When RbCaI3 (space group Pnma) (temperature: 300) is calculated with r²SCAN, the ratio of maximum to minimum directional lattice thermal conductivity at 300 K from the Boltzmann transport equation with the r2SCAN functional is 1.28, the fraction of the phonon thermal conductivity carried by interband tunneling at 300 K (r2SCAN BTE) is 35 % and the τ_4ph⁻¹/τ_tot⁻¹ for heat-carrying modes (r2SCAN-BTE, T = 300 K) is 25 %.
When Na5PrW4O16 (space group I41/a) (temperature: 300) is calculated with Boltzmann equation in r2SCAN, the ratio of maximum to minimum directional lattice thermal conductivity at 300 K from the Boltzmann transport equation with the r2SCAN functional is 1.22, the average frequency-normalised phonon broadening at 300 K at the r2SCAN level is 5.6 % and the relative coherence contribution to the lattice thermal conductivity at 300 K (r2SCAN) is 59 %.
We ran r²SCAN on ZnPt3O6 (space group Cmmm) and found that its ratio of maximum to minimum directional lattice thermal conductivity at 300 K from the Boltzmann transport equation with the r2SCAN functional is 1.71, its lattice thermal conductivity along the least conductive direction at 300 K (BTE, r2SCAN) is 16.42 W/(m·K), its average relative linewidth ⟨Γ/ω⟩ at 300 K from the r2SCAN phonon Boltzmann equation is 1.2 %, its lattice thermal conductivity along the most conductive direction at 300 K (BTE, r2SCAN) is 28.02 W/(m·K), its mean free path above which phonons carry half of the heat at 300 K (Boltzmann transport, r²SCAN) is 112.5 nm and its mean κ_lat at 300 K with no phonon–isotope scattering (r2SCAN phonon BTE) is 22.46 W/(m·K).
We ran r²SCAN on LuNbN2 (space group P63/mmc) and found that its ratio of maximum to minimum directional lattice thermal conductivity at 300 K from the Boltzmann transport equation with the r2SCAN functional is 2.61, its lattice thermal conductivity along the least conductive direction at 300 K (BTE, r2SCAN) is 32.19 W/(m·K), its average relative linewidth ⟨Γ/ω⟩ at 300 K from the r2SCAN phonon Boltzmann equation is 0.4 %, its lattice thermal conductivity along the most conductive direction at 300 K (BTE, r2SCAN) is 84.03 W/(m·K), its mean free path above which phonons carry half of the heat at 300 K (Boltzmann transport, r²SCAN) is 135.8 nm and its mean κ_lat at 300 K with no phonon–isotope scattering (r2SCAN phonon BTE) is 66.98 W/(m·K).
We ran r²SCAN on marcasite ferrous disulfide (space group Pnnm) and found that its ratio of maximum to minimum directional lattice thermal conductivity at 300 K from the Boltzmann transport equation with the r2SCAN functional is 1.54, its lattice thermal conductivity along the least conductive direction at 300 K (BTE, r2SCAN) is 48.61 W/(m·K), its average relative linewidth ⟨Γ/ω⟩ at 300 K from the r2SCAN phonon Boltzmann equation is 0.2 %, its lattice thermal conductivity along the most conductive direction at 300 K (BTE, r2SCAN) is 75.00 W/(m·K), its mean free path above which phonons carry half of the heat at 300 K (Boltzmann transport, r²SCAN) is 58.3 nm and its mean κ_lat at 300 K with no phonon–isotope scattering (r2SCAN phonon BTE) is 64.07 W/(m·K).